Calculated properties

MnInWO6 (P42nm) by r²SCAN+U => mean Bader atomic volume of manganese 7.8 Å3, mean Bader atomic volume of indium 11.4 Å3, mean Bader atomic volume of tungsten 8.6 Å3, mean Bader atomic volume of oxygen 12.8 Å3
HNaNiO7P2 (P-1) by r²SCAN+U => m*_DOS (electrons) 22 m0, effective density of states for electrons at T = 300 K 2.6e+21 per cm³, energy of the next same-spin conduction band above the lowest conduction band 0.01 eV, effective mass of holes 33 m0, hole density-of-states effective mass 15 m0, effective density of states in the valence band at 300 K 1.5e+21 per cm³
HfIn6Ti5 (Immm) by r2SCAN => mean Bader atomic volume of hafnium 18.4 Å3, mean Bader atomic volume of titanium 14.1 Å3, mean Bader atomic volume of indium 24.5 Å3
Ag5SbO5 (C2/m) by HSE06 => calculated Eg^dir 1.15 eV, calculated band-gap energy (incl. SOC) 0.91 eV, calculated smallest direct gap including spin–orbit coupling (SOC) 1.06 eV